HSE06 on r2SCAN geometries gives an O atom (bonded to 1 In, 1 Ga and 1 Zn; to 1 In, 1 Ga and 2 Zn without the defect; 2.52 Å from the defect) at an O vacancy (charge +2; the missing O was bonded to 1 In, 1 Ga and 2 Zn; nearest metals Ga at 1.9 Å, In at 2.1 Å, Zn at 2.5 Å, Zn at 2.5 Å and In at 3.7 Å) in amorphous InGaZnO₄ quenched at 3 K/ps (remark: such values missed their lab check; a learned potential made the glass) a quadrupole coupling C_Q of ¹⁷O of 3.14 MHz.